Within DD-PBE0 on HSE06 geometries, Al on Si's site next to O on C's site in 4H-SiC (P63mc) (4H polytype, charge 0, spin 1/2, on the hexagonal site of C and the quasi-cubic site of Si, about C1 symmetry, nucleus: Si with 4 C at 1.87 to 1.89 Å, 2.9 Å from the atom with the most spin, the 3rd highest in isotropic coupling's size of 3 such) (remark: the isotropic part lacks core polarization) is found to have an isotropic HFCC of ²⁹Si of -28.3 MHz and an anisotropic ²⁹Si hyperfine constant b (A∥ = a + 2b) of -2.14 MHz.